Computed values

amorphous In-Ga-Zn oxide (In:Ga:Zn = 4:1:1), O atom (bonded to 1 In, 1 Ga and 1 Zn at 1.83 to 2.12 Å), defect-free, quenched sample 1 by r²SCAN with semicore states (remark: such values missed their lab check; a learned potential made the glass) -> NQCC C_Q for ¹⁷O 4.60 MHz
Si(100) 2×1 with both atoms of every dimer bearing one H, etch step Cl2(g) → Cl (on its neighbour Si) + Cl (on the site's own Si), with the surface's Si-Si (the named bond) parted (the first reaction of Cl2 near the Si-Si dimer bond of (*Si)2(*SiH)SiH), 1.18 nm² cell by transition-state theory on HSE06-D3(BJ)//r²SCAN+rVV10 with a CCSD(T) cluster correction (remark: r2SCAN+rVV10 missed its lab check on barriers; another bond may react more easily) -> base-10 logarithm of the forward rate per unoccupied site in s⁻¹, from the gas at 1 Torr, 25 °C -6.9, base-10 logarithm of the forward rate per unoccupied site in s⁻¹, from the gas at 1 Torr, 250 °C -2.7, base-10 logarithm of the forward rate per unoccupied site in s⁻¹, from the gas at 1 Torr, 600 °C -0.3, base-10 logarithm of the forward rate constant in s⁻¹ at 25 °C, with the adsorbed state as the initial state -0.4, base-10 logarithm of the forward rate constant in s⁻¹ at 250 °C, with the adsorbed state as the initial state 5.0
Mo(110) (clean surface), Mo(CO)6 adsorbed on a full inhibitor layer of bis(dimethylamino)dimethylsilane (bound by SiMe2(NMe2)2 → SiC6H17N2* + ½ H2; 2.0 per nm²), less one molecule per cell,, 1.54 nm² cell by rev-vdW-DF2//r²SCAN+rVV10 (remark: not checked against measurements) -> energy of molecular adsorption, with negative values meaning bound -0.51 eV
W(110) (clean surface), full inhibitor layer of benzenethiol (bound by PhSH → C6H5* + S* + ½ H2), 1.48 nm² cell, 2.0 molecules per nm² by r²SCAN+rVV10 (remark: the first product reacted further; this form may be reached only by further steps) -> mean d(C-W) of the bonds to the surface 2.38 angstrom, mean net Bader charge of the largest adsorbed fragment per molecule -1.31 e, difference in cell dipole moment, inhibited minus uninhibited surface (positive if its positive end points outward) 0.80 e Å
pair of neutral F and Ir atoms in vacuum, lowest electronic state found, positive if the Ir end is positive by scalar-relativistic r²SCAN -> electric dipole moment at an internuclear distance of 1.1 Å -2.92 D, electric dipole moment at an internuclear distance of 1.2 Å -2.01 D, electric dipole moment at an internuclear distance of 1.3 Å -1.13 D, electric dipole moment at an internuclear distance of 1.4 Å -0.33 D, electric dipole moment at an internuclear distance of 1.5 Å 0.41 D, electric dipole moment at an internuclear distance of 1.6 Å 1.10 D
AlBrI* → AlBr* + I* on the Al-terminated Al3Ti(110) surface by harmonic transition-state theory on RPBE//rev-vdW-DF2 -> log10 k_fwd (s⁻¹) at 200 °C 10.3, log10 k_fwd (s⁻¹) at 300 °C 10.7, log10 k_fwd (s⁻¹) at 400 °C 11.0, base-10 logarithm of the per-site reverse rate constant in s⁻¹ at 300 °C and unit coverages 12.0
Mo3Si(110) slab with one Cu atom substituted at the Mo site 4.1 Å below its Si-terminated surface by rev-vdW-DF2 (remark: this method missed its lab check on pure metals) -> E_f(Cu_Mo) with respect to solid Cu and Mo 1.73 eV
the reaction SiBr* → Br* + Si* on Si-terminated tetragonal WSi2(112) by rev-vdW-DF2 (remark: this method missed its lab check) -> intrinsic activation energy of the surface step, from the adsorbed reactant 0.18 eV
ZnInGaO4 [R3m], Nb dopant on an In site (Nb_In) by r²SCAN with HSE06 band edges + a polaron self-interaction correction (remark: such peaks were too low in GaN) -> luminescence band maximum for radiative capture of a hole by the defect with charge +1 1.75 eV
near-interface V_O in a Hf0.5Zr0.5O2/SiO2/Si(001) heterostructure, 2.2 Å into the amorphous SiO2 from interface 1, the upper (001) face of Si against SiO2, at a site bonded to 2 Si, Fermi level at the VBM of Si, against O2 molecules by HSE06 (remark: one site in one model; not converged with the cell's size; not checked against measurements) -> E_form(q = +2) 7.29 eV, E_form(q = +1) 6.33 eV
pristine (0001) facet of β-phase Si3N4, C atom (bonded to 3 H and Al, and to Si of the surface; one of 2 alike) of intact adsorbed AlMe3, coverage 0.67 per nm² by r²SCAN ΔSCF on r²SCAN+rVV10 geometries (remark: not checked against measurements; the surface is metastable, as it has a lower form; at best metastable, as a reacted form is lower) -> C 1s photoelectron binding-energy shift ΔEb, taking C bonded to 3 H and Al in gaseous (CH3)3Al as zero 0.85 eV, initial-state shift ΔE_init(C 1s) relative to C bonded to 3 H and Al in a free AlMe3 molecule 2.41 eV, final-state (screening) part of the C 1s shift (relative to C bonded to 3 H and Al in gaseous AlMe3) -1.56 eV
reaction Ru(CH2CHCHCH2)(PhEt)(g) + 12 (CH3)2NNH2(g) → Ru(s) + 12 CH3NCH2(g) + 12 HCN(g) + 20 H2(g), PhEt: ethylbenzene by optB88-vdW//rev-vdW-DF2 (remark: this method missed its lab check, putting depositions too far uphill) -> electronic energy of reaction 20.19 eV, reaction Gibbs energy at 200 °C with all gaseous species at partial pressures of 1 bar -7.21 eV, reaction Gibbs energy at 300 °C with all gaseous species at partial pressures of 1 bar -11.71 eV, reaction Gibbs energy at 400 °C with all gaseous species at partial pressures of 1 bar -16.27 eV
graphene-adsorbed NO (free-standing sheet, no substrate), coverage 0.77 per nm², intact by r²SCAN+rVV10 -> surface distortion energy 0.00 eV, adsorbate strain energy (distortion/interaction analysis) 0.00 eV, ΔE_int of the deformed adsorbate and slab -0.16 eV, dispersion component of the adsorption energy from the nonlocal correlation functional -0.09 eV, change in zero-point vibrational energy on adsorption 0.01 eV, highest harmonic vibrational frequency of the adsorbate 1910 cm^-1
SiO2 on Si(111) (model 2), Si dangling bond (backed by three Si, a centre of the Pb family) near the interface, 1.6 Å into the Si from interface 1 by HSE06 (remark: one site in one model) -> spin-only total magnetic moment of the supercell, charge state -1 0.00 μB, nearest-neighbour distance of the Si atom (Si–Si), q = -1 2.368 angstrom, IAO-based partial atomic charge on Si at total charge -1 -0.26 e
[CrF3(H2O)]− in water, square planar, quintet by B3LYP-D4/C-PCM with no outer waters -> shortest Cr–F bond length 1.931 angstrom, maximum bond length r_max(Cr–F) 1.942 angstrom, Cr–O(water) bond distance 2.110 angstrom
Pd2Si [P-62m], randomly placed Si vacancies, 3.2 per 100 lattice sites, or 10% of the Si sites by PBEsol (remark: many defects may have changed form on relaxing) -> N(EF) 0.31 states/(eV atom)
formation of NH3 and Si(OH)4 from Si(OH)3(NH2) and H2O in aqueous solution, undissociated molecules at 1 mol/L in pure water, no explicit solvent by ωB97M-V/C-PCM//B3LYP-D4 (remark: checked against only a few measurements) -> change in Gibbs energy on reaction at 25 °C -50.0 kJ mol⁻¹
beta1-Cu3Al by r²SCAN + Boltzmann transport with electron-phonon scattering (remark: this method missed its lab check on Hall coefficients for a constant mean free path; the lattice has imaginary phonons at 295 K in one or more functionals; the phonons aren't converged) -> low-field Hall coefficient R0 at T = 295 K 0.317 ×10⁻¹⁰ m³/C, phonon-limited Hall mobility μH at 295 K 7.4 cm²/(V s)
gas-phase dissociation GeMe3(NHtBu) → GeMe2(NHtBu) + CH3 by B2GP-PLYP-D3(BJ)//ωB97X-D3(BJ) (remark: not checked against measurements) -> BDE(0 K) 3.25 eV
the aqueous equilibrium [Sn(OH)2(H2O)4]²⁺ ⇌ [Sn(OH)3(H2O)3]⁺ + H⁺ by r²SCAN-D4/SMD//B3LYP-D4 with no outer waters and a literature proton hydration energy (remark: the same calculation in ωB97M-V/SMD missed its lab check; the method's mean absolute error on like measurements is 4.0 log units) -> pKa (25 °C) -5.8
elementary step CH3N(C)CH2C* + * → CH3N(C)CHC* + H* on Ni(111) by RPBE//rev-vdW-DF2 (remark: not checked against measurements) -> energy change of the surface reaction, each species adsorbed on its own 0.07 eV
Ni2Al3 [P-3m1], (0001) facet, outer planes as cut: Ni/Al/Ni/Al at depths of 0.0/0.7/1.4/2.4 Å, axes: 4.0 × 4.0 × 4.9 Å by r²SCAN+rVV10//rev-vdW-DF2 (remark: not checked against measurements) -> WF 4.71 eV
amorphous phase of In-Ga-Zn-O with 3:1:2 cation stoichiometry, In atom (bonded to 6 O; 3.28 Å from the defect) at an O vacancy (charge +2; the missing O was bonded to 2 In and 1 Ga; nearest metals In at 2.2 Å, In at 2.5 Å, Ga at 3.0 Å, Ga at 3.1 Å and In at 3.3 Å) by r2SCAN (remark: not checked against measurements; a learned potential made the glass; includes a lasting rearrangement of the glass; without the cell's charged background, about 0.2 eV higher per unit of positive charge; with the core hole its sign may differ) -> initial-state contribution to the In 1s binding energy shift from the average over In atoms in the defect-free film -0.03 eV, initial-state In 1s core-level binding energy shift relative to the same atom in the defect-free structure -0.21 eV
gas-phase reaction MoCl3 → MoCl2 + Cl by CCSD(T)//PBE0-D3(BJ) -> bond-breaking enthalpy at 298 K 378.0 kJ mol⁻¹